Task: estimate the r2SCAN + dilute-defect thermodynamics result for a W vacancy (VW) in WAl5 in P6_322 (remark: not checked against measurements).
Answer: effective formation energy at low temperature (stoichiometric crystal) 2.18 eV

Task: estimate the RPBE + dilute-defect thermodynamics result for a Re-on-Al antisite defect (ReAl) in ReAl6 in Cmcm (8e sublattice of Al) (remark: not checked against measurements).
Answer: effective formation energy at low temperature (stoichiometric crystal) 2.26 eV

Q: What does RPBE + dilute-defect thermodynamics give for an Al-on-Pt antisite defect (AlPt) in AlPt in P2_13 (remark: not checked against measurements; may not be converged with the cell's size)?
A: The effective formation energy at low temperature (stoichiometric crystal) is 2.13 eV.

Q: What does PBEsol + dilute-defect thermodynamics give for an Al vacancy (VAl) in LuAl2 in Fd-3m (remark: not checked against measurements)?
A: The effective formation energy at low temperature (stoichiometric crystal) is 1.62 eV.

Task: estimate the PBEsol + dilute-defect thermodynamics result for the Ni self-interstitial (Ni_i) in trinickel silicide in Pm-3m (remark: not checked against measurements; a host atom left its site as it relaxed; may not be converged with the cell's size).
Answer: effective formation energy at low temperature (stoichiometric crystal) 3.85 eV

Q: What does r2SCAN + dilute-defect thermodynamics give for Al vacancy in HfAl in Cmcm (remark: not checked against measurements)?
A: The effective formation energy at low temperature (stoichiometric crystal) is 2.28 eV.

Q: What does RPBE + dilute-defect thermodynamics give for Al on Re's site in Re2Al in I4/mmm (remark: not checked against measurements)?
A: The effective formation energy at low temperature (stoichiometric crystal) is 1.30 eV.

Task: estimate the r2SCAN + dilute-defect thermodynamics result for interstitial Mo in Mo5Si3 in I4/mcm (having pushed one Si off its site) (remark: not checked against measurements).
Answer: effective formation energy at low temperature (stoichiometric crystal) 5.73 eV

Task: estimate the RPBE + dilute-defect thermodynamics result for a Mo vacancy (VMo) in Mo3Al8 in C2/m (2a sublattice of Mo, cell setting with β = 101°) (remark: not checked against measurements).
Answer: effective formation energy at low temperature (stoichiometric crystal) 1.54 eV

Task: estimate the r2SCAN + dilute-defect thermodynamics result for a Mo-on-Si antisite defect (MoSi) in moly disilicide in I4/mmm (remark: not checked against measurements; it's magnetic in only some functionals).
Answer: effective formation energy at low temperature (stoichiometric crystal) 5.17 eV

Task: estimate the PBEsol + dilute-defect thermodynamics result for an Au-on-Al antisite defect (AuAl) in gold dialuminide in Fm-3m (remark: not checked against measurements).
Answer: effective formation energy at low temperature (stoichiometric crystal) 1.34 eV

Task: estimate the RPBE + dilute-defect thermodynamics result for Si vacancy in TiSi2 in Cmcm (the 4c Si site whose nearest neighbor is Si at 2.38 Å) (remark: not checked against measurements).
Answer: effective formation energy at low temperature (stoichiometric crystal) 0.79 eV

Q: What does r2SCAN + dilute-defect thermodynamics give for an Al vacancy (VAl) in zirconium trialuminide in Pm-3m (remark: not checked against measurements)?
A: The effective formation energy at low temperature (stoichiometric crystal) is 0.60 eV.

Task: estimate the RPBE + dilute-defect thermodynamics result for an Al-on-Ni antisite defect (AlNi) in nickel monoaluminide in Pm-3m (remark: not checked against measurements).
Answer: effective formation energy at low temperature (stoichiometric crystal) 1.92 eV

Task: estimate the PBEsol + dilute-defect thermodynamics result for the Al self-interstitial (Al_i) in Al3Pt2 in P-3m1 (remark: not checked against measurements).
Answer: effective formation energy at low temperature (stoichiometric crystal) 1.24 eV

Task: estimate the RPBE + dilute-defect thermodynamics result for a Si-on-Hf antisite defect (SiHf) in dihafnium silicide in I4/mcm (remark: not checked against measurements).
Answer: effective formation energy at low temperature (stoichiometric crystal) 2.45 eV

Q: What does RPBE + dilute-defect thermodynamics give for a Ru vacancy (VRu) in Al3Ru2 in I4/mmm (remark: not checked against measurements)?
A: The effective formation energy at low temperature (stoichiometric crystal) is 1.86 eV.

Q: What does r2SCAN + dilute-defect thermodynamics give for Ti vacancy in Ti5Si3 in P63/mcm (the 6g Ti site) (remark: not checked against measurements)?
A: The effective formation energy at low temperature (stoichiometric crystal) is 3.47 eV.

Q: What does RPBE + dilute-defect thermodynamics give for the Zr self-interstitial (Zr_i) in zirconium monosilicide in Cmcm (with one silicon atom dislodged from its original site) (remark: not checked against measurements; may not be converged with the cell's size)?
A: The effective formation energy at low temperature (stoichiometric crystal) is 7.71 eV.

Q: What does RPBE + dilute-defect thermodynamics give for the Al self-interstitial (Al_i) in niobium trialuminide in I4/mmm (D0_22 structure) (remark: not checked against measurements; a host atom left its site as it relaxed; may not be converged with the cell's size)?
A: The effective formation energy at low temperature (stoichiometric crystal) is 3.51 eV.

Task: estimate the r2SCAN + dilute-defect thermodynamics result for Al on Cu's site in CuAl in C2/m (the 2a Cu site, cell with β = 125°) (remark: not checked against measurements).
Answer: effective formation energy at low temperature (stoichiometric crystal) 0.46 eV

Q: What does r2SCAN + dilute-defect thermodynamics give for Si vacancy in Mo3Si in Pm-3n (remark: not checked against measurements)?
A: The effective formation energy at low temperature (stoichiometric crystal) is 3.03 eV.

Task: estimate the RPBE + dilute-defect thermodynamics result for a Ca-on-Si antisite defect (CaSi) in calcium disilicide in R-3m (Si (6c), 1NN: Si, 2.43 Å) (remark: not checked against measurements).
Answer: effective formation energy at low temperature (stoichiometric crystal) 3.81 eV

Q: What does PBEsol + dilute-defect thermodynamics give for a Ta-on-Si antisite defect (TaSi) in ditantalum silicide in I4/mcm (remark: not checked against measurements)?
A: The effective formation energy at low temperature (stoichiometric crystal) is 3.31 eV.

Q: What does r2SCAN + dilute-defect thermodynamics give for interstitial Ru in RuSi in Pm-3m (remark: not checked against measurements; a host atom left its site as it relaxed; may not be converged with the cell's size)?
A: The effective formation energy at low temperature (stoichiometric crystal) is 8.75 eV.

Q: What does PBEsol + dilute-defect thermodynamics give for a Si-on-Hf antisite defect (SiHf) in hafnium disilicide in Cmcm (remark: not checked against measurements)?
A: The effective formation energy at low temperature (stoichiometric crystal) is 1.68 eV.

Task: estimate the PBEsol + dilute-defect thermodynamics result for the Ti self-interstitial (Ti_i) in titanium monosilicide in Pnma (with one silicon atom dislodged from its original site) (remark: not checked against measurements; it's magnetic in only some functionals).
Answer: effective formation energy at low temperature (stoichiometric crystal) 5.82 eV

Q: What does r2SCAN + dilute-defect thermodynamics give for off-center Si on Ta's site in tantalum disilicide in P6_222 (remark: not checked against measurements)?
A: The effective formation energy at low temperature (stoichiometric crystal) is 3.37 eV.

Q: What does PBEsol + dilute-defect thermodynamics give for an Al-on-Ti antisite defect (AlTi) in titanium trialuminide in I4/mmm (D0_22 structure) (remark: not checked against measurements)?
A: The effective formation energy at low temperature (stoichiometric crystal) is 1.25 eV.

Q: What does r2SCAN + dilute-defect thermodynamics give for a Si vacancy (VSi) in dinickel silicide in Pnma (remark: not checked against measurements)?
A: The effective formation energy at low temperature (stoichiometric crystal) is 1.02 eV.

Q: What does RPBE + dilute-defect thermodynamics give for off-center Si on Ca's site in calcium monosilicide in Cmcm (remark: not checked against measurements)?
A: The effective formation energy at low temperature (stoichiometric crystal) is 1.98 eV.

Q: What does r2SCAN + dilute-defect thermodynamics give for a W vacancy (VW) in pentatungsten trisilicide in I4/mcm (tungsten site at Wyckoff position 4b) (remark: not checked against measurements)?
A: The effective formation energy at low temperature (stoichiometric crystal) is 0.51 eV.